According to HSEsol, Hf2ZrTiO8 (space group Cmmm) (+2.4% biaxial strain in the (010) plane) has a computed band gap E_g of 4.08 eV.
At the PBEsol level, Li4Mg (space group C2/m) (+1.5% biaxial strain in the (001) plane) shows a volume of 20.6 Å^3/atom.